Computed values

Ga4GeTe7 in P-3m1 by vdW-DF → formation enthalpy -0.20 eV atom⁻¹
Sn4PbGeSe6 in C2/m by PET-OMAD-S (machine-learned potential) → formation enthalpy -0.42 eV atom⁻¹